MoSSe (space group P3̄m1, no. 164), on the lattice of HfSSe by rev-vdW-DF2 → average nearest-neighbor distance 2.538 Å, mean bond length between the Mo site and its 6 nearest neighbours 2.563 Å
In5P4As (space group R3m), +6.75% shear strain between [0001] and [1-100] by DFT (r2SCAN) → average nearest-neighbor distance 2.562 Å, smallest first-neighbour distance of arsenic 2.596 Å, longest As bond length in the first coordination shell 2.640 Å
InCu₃ (space group Pm3̄m, no. 221), on the lattice of Ag3In by DFT (r2SCAN) → average nearest-neighbor distance 2.962 Å, mean bond length between the Cu site and its 12 nearest neighbours 2.962 Å
GeSc₂Se₄, two-dimensional structure, -1.5% biaxial strain in its plane by r2SCAN+rVV10 → average nearest-neighbor distance 2.613 Å, thickness between the outermost atoms 10.71 Å, smallest first-neighbour distance of germanium 2.569 Å, longest Ge bond length in the first coordination shell 2.569 Å